Calculated properties

vacancy-ordered double perovskite rubidium hexabromostannate (Fm-3m, #225), +1.5% equibiaxial strain in (001) by DFT (PBEsol) -> energy relative to the unstrained cell 0.695 meV/atom, mean in-plane stress, positive in tension 0.236 GPa
K4GaBr5 (I4, #79), +3% equibiaxial strain in (001) by PET-MAD-S 1.6 (machine-learned potential) -> energy relative to the unstrained cell 6.729 meV/atom, mean in-plane stress, positive in tension 0.926 GPa
LiVF6 (C2/m, #12), uniaxially strained by +2.4% along [001] by DFT (PBEsol) -> energy relative to the unstrained cell 0.481 meV/atom
MgCd2S3 (P-3m1, #164), +1.5% equibiaxial strain in (0001) by r2SCAN meta-GGA -> energy relative to the unstrained cell 4.005 meV/atom, mean in-plane stress, positive in tension 2.160 GPa